- (V_O + F) near the interface of amorphous SiO₂ with overlying monoclinic HfO₂(001), at a depth of 2.5 Å in monoclinic HfO₂ from interface 1: HISS (remark: one site in one model; shallow levels aren't counted) stable charge across the gap of monoclinic HfO2 1 e